Computed values

Compound, Symmetry, System, Theory, Result
AuPdBa2P2, #38, -, r²SCAN+SOC, DOS near EF (about ±0.4 eV) 0.275 states/eV per atom
PtW3, #10, -, r2SCAN, DOS near EF (about ±0.4 eV) 0.699 states/eV per atom; Γ-point frequency of the computational cell's topmost phonon branch 193.5 cm⁻¹
Sn5C4Si3, P3m1, -, r²SCAN+rVV10, DOS near EF (about ±0.4 eV) 0.253 states/eV per atom
BaTeSeS, Pmm2, -, PBEsol, DOS near EF (about ±0.4 eV) 0.188 states/eV per atom; Γ-point frequency of the computational cell's topmost phonon branch 225.8 cm⁻¹
In2AlPd9, #71, +0.8% biaxial strain in the (001) plane, r²SCAN+SOC, DOS near EF (about ±0.4 eV) 0.472 states/eV per atom
V4TaZr3Ge4, #107, -, rev-vdW-DF2, DOS near EF (about ±0.4 eV) 0.497 states/eV per atom
ordered Cu5Sn0.5Ge0.5, #12, at 1.5 GPa, PBEsol, DOS near EF (about ±0.4 eV) 0.290 states/eV per atom
Ga3BAsBi3, #8, -, LDA, DOS near EF (about ±0.4 eV) 0.097 states/eV per atom
GaMg2Si, #5, -, PBEsol, DOS near EF (about ±0.4 eV) 0.232 states/eV per atom
YSe2, #129, -, optPBE-vdW, DOS near EF (about ±0.4 eV) 0.161 states/eV per atom
Ag2P, Fm-3m, -, PBEsol, DOS near EF (about ±0.4 eV) 0.416 states/eV per atom; Γ-point frequency of the computational cell's topmost phonon branch 262.5 cm⁻¹
Rh3Y2LaC6, #5, -, LDA, DOS near EF (about ±0.4 eV) 0.220 states/eV per atom